Simulation summary

When Nᵢ in 4H-silicon carbide (4H polytype, neutral, 1 unpaired electron) is calculated with HSE06 (partly with r²SCAN force constants) + T-matrix (remark: not checked against measurements; leaves out scattering by the defect's spin or reorientation; from a small supercell, whose images affect the defect strongly), the ν_res for phonon scattering is 6.2 THz.